1. cubic SnAgPdHf (space group F$\bar{4}$3m), fixed HfPdAgAl cell: HSE06 lowest ω$_{opt}$(Γ) (< 0 if imaginary) 122.6 1/cm
2. tetragonal SnVZr (space group I4/mmm): PET-OMat-S (machine-learned potential) Voigt–Reuss–Hill shear modulus 51.57 GPa, Young's modulus (Voigt–Reuss–Hill average) 135.0 GPa, elastic constant C$_{11}$ 143.8 GPa, elastic constant C$_{12}$ 107.2 GPa, elastic constant C$_{13}$ 90.88 GPa, elastic constant C$_{33}$ 197.7 GPa
3. hexagonal Ga$_{3}$NP$_{2}$ (space group P6$_{3}$mc): r2SCANh calculated minimum direct energy gap 0.198 eV
4. hexagonal HfWS$_{4}$ (space group P$\bar{6}$m2): LDA density of electronic states g(E) within roughly 0.2 eV on either side of the Fermi level 0.212 states/eV per atom
5. AlB2-type NbB2 (space group P6/mmm): r2SCAN lattice constant a 3.103 Å, lattice parameter c 3.322 Å, ρ 6.867 g/cm³, mean distance to the closest neighbouring atom 2.009 Å [experiment: a = 3.09, c = 3.31 Å (C32), density 7 g/cm³ (ε, hexagonal, theoretical density from lattice)]
6. trigonal Nb$_{2}$Hf$_{2}$CN$_{3}$ (space group P$\bar{3}$m1): OFR2 formation enthalpy -1.39 eV atom⁻¹
7. Ti3Pt3GeSi2 (space group Imm2): HSE06 calculated energy gap 1.69 eV
8. CaMg2AsSb (space group P3m1): PBEsol+D3 formation enthalpy -0.84 eV atom⁻¹